Q: What does r2SCAN+rVV10 give for RbAg2AsS4 (P3121, No. 152)?
A: The bulk modulus is 42 GPa.